Calculated properties

tetragonal Er2CoGa8 in #123
functional: r²SCAN
shear elastic modulus: 53.3 GPa
elastic modulus: 133 GPa
Poisson's ratio ν: 0.25
density ρ: 8.29 g/cm3
bulk modulus −V(∂P/∂V): 88.7 GPa
universal anisotropy factor A_U: 0.07

orthorhombic La2CuZn3 in #25
functional: r²SCAN
R(450 nm): 54 %
R(550 nm): 64 %
R(633 nm): 65 %
R(650 nm): 66 %